DFT results

compound & method & work of separation W$_{sep}$ [J m⁻²] & shortest nearest-neighbor distance across the interface [Å] & interfacial dipole [eV] \\
\hline
RuSe$_2$(100)/LaCuO$_2$(01$\bar{1}$2) interface & r2SCAN+rVV10 & 0.68 & 2.34 & 0.90 \\